r²SCAN+rVV10 run on amorphous HfO2 with 6.7×10¹⁴ OH/cm², reaction O-H* + Hf(NMe2)4 → O-Hf(NMe2)3* + HNMe2 (Hf(NMe2)4 = tetrakis(dimethylamido)hafnium) at a full inhibitor layer of octylphosphonic acid (bound by OctPO3H2 + OH* → PC8H17O3* + H* + H2O; 5.0 per nm²), 1.19 nm² supercell (remark: not checked against measurements; from a constrained structure, not a true saddle; one patch of a glass that a learned potential made; the reference layer relaxed to a lower form) finished: transition-state energy referenced to the reactants at infinite separation = 14.89 eV, activation energy from the adsorbed state = 15.49 eV, ΔE_TS, inhibited minus uninhibited surface, each at its best site = 16.94 eV
r²SCAN+rVV10 run on clean (100)-oriented TiN surface, reaction MoO2Cl2 → MoO2Cl* + Cl* at a full inhibitor layer of 2,2,6,6-tetramethyl-3,5-heptanedione (enol) (bound by Hthd → C11H19O2* + ½ H2; 1.7 per nm²), 1.78 nm² supercell (remark: its electronic state is in doubt) finished: length of the reacting Mo–Cl bond in the transition-state structure = 2.76 angstrom, length of the reacting Mo–Ti bond in the transition-state structure = 2.63 angstrom, length of the reacting Cl–Ti bond in the transition-state structure = 2.58 angstrom